First-principles data

- Hf2ZrIrN (Cmcm, no. 63): r2SCAN meta-GGA nearest-neighbour Hf–N distance 2.27 Å, nearest-neighbour Zr–N distance 2.30 Å, nearest-neighbour Hf–Ir distance 2.73 Å
- Sc8CTe4Se3 (R-3m, no. 166): r2SCAN meta-GGA nearest-neighbour Sc–C distance 2.35 Å, nearest-neighbour Sc–Se distance 2.67 Å, nearest-neighbour Sc–Te distance 2.93 Å
- Sc2Co5B4 (Fmmm, no. 69): r2SCAN meta-GGA nearest-neighbour Co–B distance 1.94 Å, nearest-neighbour Sc–B distance 2.71 Å
- Rh2VGa (I4/mmm, no. 139): r2SCAN meta-GGA nearest-neighbour Rh–Ga distance 2.63 Å, nearest-neighbour Rh–V distance 2.63 Å
- CsCu3S2 (P-3m1, no. 164): r2SCAN+rVV10 nearest-neighbour Cu–S distance 2.16 Å, nearest-neighbour Cs–S distance 3.50 Å
- CeAg2Sc2S6 (C2/m, no. 12): r2SCAN meta-GGA nearest-neighbour Ag–S distance 2.53 Å, nearest-neighbour Sc–S distance 2.59 Å, nearest-neighbour Ce–S distance 2.71 Å
- Ba4Ru3PoO12 (C2/m, no. 12): r2SCAN meta-GGA nearest-neighbour Ru–O distance 1.98 Å, nearest-neighbour Po–O distance 2.19 Å, nearest-neighbour Ba–O distance 2.70 Å
- Zr6NiSn2 (P-62m, no. 189): r2SCAN meta-GGA nearest-neighbour Zr–Ni distance 2.62 Å, nearest-neighbour Zr–Sn distance 3.01 Å